We ran r²SCAN on monoclinic cadmium mercury zinc telluride (CdHgZn6Te8) (No. 8) (-3% uniaxial strain along [010]) and found that its electron effective mass is 0.10 m₀.
We ran rev-vdW-DF2 on monoclinic Se3Te2 (No. 9) and found that its electron effective mass is 0.36 m₀.
When Ga4AlBP4Sb2 (Cm) (on the lattice of Ga4AlBAs4Sb2) is calculated with HSEsol, the electron effective mass is 0.11 m₀.
We ran rVV10 on triclinic C20H24N4O10 (No. 2) (at 1.5 GPa) (remark: doubtful: the cell isn't fully relaxed) and found that its electron effective mass is 4.27 m₀.